Computed values

ordered Cu₂Si₀.₅Ge₀.₅S₃ (P1) by MACE-MPA-0 (machine-learned potential) -> average volume per atom 18.2 Å3/atom
FeCo₄Pt₆Cu (Pmm2) by HISS (remark: doubtful: the cell isn't fully relaxed) -> average volume per atom 14.1 Å3/atom